DFT results

Ag1 Au3 Hg3 Mg2 (Cm, No. 8) by PBEsol -> avg. distance from Ag to its 12 NNs 2.940 Å, avg. distance from Hg to its 12 NNs 2.971 Å
Ag1 Hg3 Pd3 (C2/m, No. 12) by r2SCAN -> avg. distance from Ag to its 12 NNs 2.959 Å, avg. distance from Hg to its 12 NNs 2.943 Å
PtAgHg3Cu3 (Pmmm) by r2SCAN -> avg. distance from Ag to its 12 NNs 2.826 Å
Ag2 Au2 Cu1 Ni4 (C2/m, No. 12) by r2SCAN -> avg. distance from Ag to its 12 NNs 2.761 Å, avg. distance from Cu to its 12 NNs 2.617 Å